Computed values

Crystal	Case	Theory	Remark	Free-electron-to-donor ratio n/ND
Sb-doped Si (Fd-3m, 9.2×10²⁰ cm⁻³, 1.85 at.% substitutional Sb)	periodic neutral impurities, r2SCAN lattice of the undoped host, spin-orbit coupling neglected	TASK on r²SCAN geometries	not checked against measurements	1